{"compound": "CaHgSn(10-10)", "space_group": "P63mc, no. 186", "system": "16.6 Å film", "method": "LDA", "density of states within about 0.2 eV of the Fermi level [states/eV per atom]": 0.343}
{"compound": "RbLaTl2I6", "space_group": "R3, no. 146", "system": "Pb incorporated on the Tl sublattice (Pb_{Tl}) (site 1 of 2), 1 in 6", "method": "HSE06", "substitution energy [eV]": 1.92}
{"compound": "HgTlCl(100)", "space_group": "P4/nmm, no. 129", "system": "4.4 Å film", "method": "HSE12", "calculated band gap [eV]": 3.49}
{"compound": "Sn2Si4CGe5", "space_group": "R3, no. 146", "method": "MACE-MPA-0 (machine-learned potential)", "formation energy [eV/atom]": 0.21}